smithsonite (ZnCO3) in R-3c by PBEsol => cell length a 4.665 Å, c lattice constant 14.88 Å, calculated density 4.454 g cm⁻³, average nearest-neighbor distance ⟨dNN⟩ 1.456 Å, shortest Zn nearest-neighbour distance 2.105 Å, maximum first-shell Zn–neighbour separation r_max 2.105 Å; vs measured: a = 4.653 Å (smithsonite), density = 4.35 g/cm³ (smithsonite, mean specific gravity of gem material)